Simulation summary

Compound	Space group	Case	Method	Calculated energy gap [eV]
ICl3 (iodine(III) chloride)	P-1, #2	start: r²SCAN	GW (G0W0@r2SCAN)	3.71
Na1 Se2 Ta1	P63/mmc, #194	-	hybrid DFT (HSE06)	0.92